Simulation summary

Calculations on Al₂BiO₈Sb in Cmmm, orthorhombic with HSE06 (remark: without LO-TO splitting) yield an ω_max(Γ) of 794 cm⁻¹.
With optB88-vdW, we obtain for calcium bismuth bromide (Ca₂BiBr) in R3̄m, rhombohedral (remark: without LO-TO splitting) an ω_max(Γ) of 202 cm⁻¹.